{"compound": "CsLiSe", "space_group": "P4/nmm", "method": "DFT (LDA)", "hole effective mass (harmonic mean over directions) [m₀]": 0.891, "GH [GPa]": 14.52, "aggregate Young's modulus Y (VRH) [GPa]": 36.55, "C11 [GPa]": 46.31, "C12 [GPa]": 12.35}
{"compound": "Ca2SbI", "space_group": "R-3m", "method": "SCAN+rVV10", "hole effective mass (harmonic mean over directions) [m₀]": 0.512}
{"compound": "Sr3ZnN2O", "space_group": "P4/mmm, tetragonal", "method": "WC", "hole effective mass (harmonic mean over directions) [m₀]": 0.649}
{"compound": "SrCaPbSnO6", "space_group": "Pc, monoclinic", "method": "r²SCAN+rVV10", "hole effective mass (harmonic mean over directions) [m₀]": 2.964, "mixing energy relative to Sr2PbSnO6 and Ca2PbSnO6 in the P21/c structure [meV/atom]": 7.613}